According to HSE12, the orthorhombic ordered Hg$_{0.6}$Zn$_{0.4}$Te(100) surface (Imm2) (t$_{film}$ = 4.5 Å) has a computed energy band gap of 2.6 eV.

According to r2SCAN meta-GGA, the (11-20) surface of Hf4C2SbAs (P-6m2) (6.7 Å film) has a workfunction of 3.8 eV.